formula	case	method	remark	result
hydroxylated m-ZrO2(-111), bridging OH coverage 4.5 nm⁻²	reaction Mo(C6H6)2 → Mo(C6H6)* + C6H6, simulation cell cross-section 1.33 nm²	optB88-vdW//r2SCAN+rVV10	not checked against measurements; a structure isn't fully relaxed	ΔE_rxn (separated reactants → separated products) -0.18 eV
amorphous Al2O3 with 7.2 OH per nm²	reaction O-H* + MoO2Cl2 → O-MoO2Cl* + HCl at a full inhibitor layer of butylphosphonic acid (bound by BuPO3H2 + OH* → PC4H10O3* + H2O; 5.4 per nm²), less one molecule per cell,, 1.11 nm² cell	HSE06-D3(BJ)//r2SCAN+rVV10	not checked against measurements; one patch of a glass that a learned potential made; the reference layer relaxed to a lower form; the slab has a lower form	ΔE, separated reactants → adsorbed products -0.34 eV; ΔE_rxn (separated reactants → separated products) -1.01 eV
reaction Si(CH3)(N(CH3)2)* → SiN(CH3)2* + CH3* on Mo(110)	-	rev-vdW-DF2	not checked against measurements	reaction energy at infinite separation of the adsorbed species -0.23 eV
AlF3/α-AlF3(01-12) with one AlF3 unit added	ligand transfer F* + SiCl4 → Cl* + SiFCl3, which hands Cl to the added Al atom (originally bonded to 5 F), 1.92 nm^2 surface supercell	rev-vdW-DF2//r2SCAN+rVV10	not checked against measurements; the product has a lower form	ΔE_rxn (separated reactants → separated products) 0.60 eV; energy of the desorbed gaseous product relative to its adsorbed state 0.93 eV
Si(100)-(2×1) with two H per dimer, one on each dimer atom	reaction Si-H* + HfCp(NMe2)3 → Si-NMe2* + HfH(C5H5)(NMe2)2 (HfCp(NMe2)3 = (cyclopentadienyl)tris(dimethylamido)hafnium), simulation cell cross-section 1.18 nm²	optB88-vdW//r2SCAN+rVV10	not checked against measurements	ΔE, separated reactants → adsorbed products -0.48 eV; ΔE_rxn (separated reactants → separated products) 0.32 eV; energy cost of desorbing the volatile by-product 0.80 eV
CH2C(O)CHC(CH2)O* → CH2C(O)CHC(CH)O* + H* on Rh(111) precovered with 6.0 CO/nm²	cell cross-section 1.01 nm^2	r2SCAN+rVV10//rev-vdW-DF2	not checked against measurements; the slab's lower magnetic state isn't used	reaction energy at infinite separation of the adsorbed species 0.72 eV
(0001) surface of wurtzite CoO bearing 5.7 bridging OH groups per square nanometre, representing cobalt native oxide	reaction MoF6 → MoF5* + F*, simulation cell cross-section 1.40 nm²	HSE06-D3(BJ)//r2SCAN+rVV10	not checked against measurements; a structure isn't fully relaxed; its electronic state is in doubt; other bonds change too	reaction energy with the products still adsorbed and the surface annealed, referenced to the separated reactants -2.95 eV
clean GaN(10-10)	reaction Zn(C2H5)2(g) → ZnC2H5* + C2H5* (dissociative adsorption; ZnC2H5 goes to the N atom and C2H5 to the Ga atom) at two top atoms that surface each other across a trough (bare Ga and bare N), 1.32 nm² cell	ωB97M-V//r2SCAN+rVV10	not checked against measurements	reaction energy relative to the separated reactants -2.29 eV
scission of surface-bound CH3NH2 into surface-bound CH3 and NH2 on the Co/Si termination of CoSi2(110)	-	rev-vdW-DF2	not checked against measurements	reaction energy at infinite separation of the adsorbed species -0.70 eV
reaction Al(CH3CH(CH2)CH3)2* → Al(CH3CH(CH2)CH3)* + CH3CH(CH2)CH3* on Al-terminated Al3Ti(110)	-	rev-vdW-DF2	this method puts whole depositions too far uphill	reaction energy at infinite separation of the adsorbed species -0.01 eV
CH2CNC(a) → CH2C(a) + CN(a) on the nickel (111) surface	-	r2SCAN+rVV10//rev-vdW-DF2	not checked against measurements	reaction energy at infinite separation of the adsorbed species -0.79 eV
the reaction Ru(EtCp)* + O* → Ru* + cyclo[C(CH2CH3)(O)CHCHCHCH]* on Ru(10-15)	-	RPBE//rev-vdW-DF2	this method puts whole depositions too far uphill	reaction energy at infinite separation of the adsorbed species 1.96 eV
CoO(CH2CHCH2)(a) → CoO(a) + CH2CHCH2(a) on the cobalt (0001) surface	-	RPBE//rev-vdW-DF2	this method puts whole depositions too far uphill	reaction energy at infinite separation of the adsorbed species 0.41 eV
the reaction AlH2(Me-amd)* → AlH2* + Me-amd* on Ir(111)	Me-amd: N,N'-dimethylacetamidinate	rev-vdW-DF2	this method puts whole depositions too far uphill; a bond is so stretched that an adsorbate may be little more than its pieces	reaction energy at infinite separation of the adsorbed species 0.41 eV
clean (110) surface of tungsten	reaction Hf(NO3)4 → HfN4O12* (with its ring open) at a full inhibitor layer of (dimethylamino)trimethylsilane (bound by SiMe3(NMe2) → SiC5H14N* + ½ H2; 2.0 per nm²), less one molecule per cell,, simulation cell cross-section 1.48 nm²	r2SCAN+rVV10	not checked against measurements; other bonds change too	ΔE, separated reactants → adsorbed products -20.65 eV
otherwise Cl-covered Si(001)-2×1	reaction Cl* + H* → HCl(g) (recombinative desorption) at the two atoms of one dimer (Si-Cl and Ge-H), 2.36 nm² cell	ωB97M-V//r2SCAN+rVV10 with a CCSD(T) cluster correction	not checked against measurements	reaction energy to the separated products 2.65 eV; pre-desorption reaction energy (to adsorbed products) 2.11 eV; energy needed to release the adsorbed product into the gas phase 0.54 eV
reaction Cu(C2H5)* → Cu* + C2H5* on Al-terminated θ-CuAl2(001)	-	r2SCAN+rVV10//rev-vdW-DF2	this method puts whole depositions too far uphill; the surface itself rearranges	reaction energy at infinite separation of the adsorbed species -0.23 eV
amorphous TiO2 film surface with an areal OH density of 4.1/nm²	reaction Ru(tmm)(CO)3 → Ru(tmm)(CO)2* + CO (Ru(tmm)(CO)3 = tricarbonyl(trimethylenemethane)ruthenium) at a full inhibitor layer of acetylacetone (enol) (bound by Hacac + OH* → C5H7O2* + H2O; 2.0 per nm²), less one molecule per cell,, simulation cell cross-section 1.46 nm²	ωB97M-V//r2SCAN+rVV10	not checked against measurements; one patch of a glass that a learned potential made	ΔE, separated reactants → adsorbed products 0.24 eV; ΔE_rxn (separated reactants → separated products) 0.52 eV
O-terminated TiN(111) with 1 ML O on the sites of the next N layer and H on 1/3 of the O atoms	reaction O-H* + MoOCl4 → O-MoOCl3* + HCl, simulation cell cross-section 0.93 nm²	optB88-vdW//r2SCAN+rVV10	not checked against measurements	ΔE, separated reactants → adsorbed products -1.41 eV; ΔE_rxn (separated reactants → separated products) -0.93 eV; energy cost of desorbing the volatile by-product 0.48 eV
NCHO(ads) → NCO(ads) + H(ads) on the Cu(111) surface	-	rev-vdW-DF2	not checked against measurements	reaction energy at infinite separation of the adsorbed species -0.45 eV
reaction MoOCl4* + Si* → MoOCl3* + SiCl* on Mo/Si-terminated tetragonal MoSi2(110)	-	optB88-vdW//rev-vdW-DF2	this method puts whole depositions too far uphill	reaction energy at infinite separation of the adsorbed species -0.31 eV
amorphous HfO2 film surface with an areal OH density of 6.7/nm²	reaction MoO2Cl2 → MoO2Cl* + Cl* at a full inhibitor layer of butylphosphonic acid (bound by BuPO3H2 + OH* → PC4H10O3* + H2O; 3.3 per nm²), simulation cell cross-section 1.19 nm²	HSE06-D3(BJ)//r2SCAN+rVV10	not checked against measurements; one patch of a glass that a learned potential made	ΔE, separated reactants → adsorbed products -1.00 eV
amorphous-phase SiO2	reaction Si-O + H2S → Si-SH + H-O of one molecule with one Si-O bond, mean of representative bonds, n = 3	PBE0-D3(BJ) on r2SCAN+rVV10 geometries	the same calculation in r2SCAN+rVV10 missed its lab check on reaction energies; a learned potential made the glass	E(product) − E(empty glass) − E(free molecule) 1.39 eV
a-C:H (36 at.% H, C96H54)	reaction C=C + HF → C(F)-CH of one molecule with one C=C bond, at one 1.34 Å bond picked as typical, with the attacked C bonded to 3 C, and the double bond's other C to 1 H and 2 C at angles of 118° and 118° to the bond	PBE0-D3(BJ) on r2SCAN+rVV10 geometries	the same calculation in r2SCAN+rVV10 missed its lab check on reaction energies; the glass is a bond-switching model	E(product) − E(empty glass) − E(free molecule) 0.10 eV